- MoWNi4Si6 (Pm): HSE12s (remark: doubtful: it includes the strain energy of another functional's geometry) enthalpy of mixing ΔH_mix from the Pmc21 end members MoNi2Si3 and WNi2Si3 0.024 meV atom⁻¹